r2SCAN+U predicts that Ba$_8$Mn$_{13}$Pt$_3$O$_{40}$ (P2/m, no. 10) (remark: the magnetic order is undecided) has a magnetic moment of 0.4 μ_B/atom. PBE predicts that orthorhombic Cs1 F5 Zn2 (Fdd2) has a mean atomic volume of 18 Å³ per atom. r2SCAN+U+V (U and V by linear response) predicts that NaMn2InS4 (P-3m1) (element: Mn) has a largest magnetic moment on any atom calculated with r2SCAN+U+V of 4.37 μ_B. r2SCAN predicts that TaFeCoGe (F-43m, no. 216) has a magnetic moment of 0.5 μ_B/atom. HSE06 predicts that Cs4NiSn4 (C2/c) has a calculated minimum direct band gap of 0.62 eV. r2SCAN+rVV10 gives gallium(III) telluride (Imm2, no. 44) a density ρ of 5.54 g/cm^3, a decomposition energy ΔE$_d$ (compound minus competing phases) of 11 meV/atom and a cohesive energy E$_c$ of 3.09 eV atom⁻¹. Experimentally, Ga2Te3 (F-43m) has a cohesive energy of 3.04 eV per atom (heats of formation). Experimentally, Ga2Te3 (zinc blende, F-43m) has a density of 5.57 g/cm³. r2SCAN+U+rVV10 predicts that BaMn$_2$O$_4$ (Ama2, no. 40) has a density ρ of 5.70 g/cm^3 and a decomposition energy ΔE$_d$ (compound minus competing phases) of 80 meV/atom. HSE06 gives monoclinic Cl1 Cr1 La1 O4 (C2/m) a calculated band-gap energy of 2.9 eV.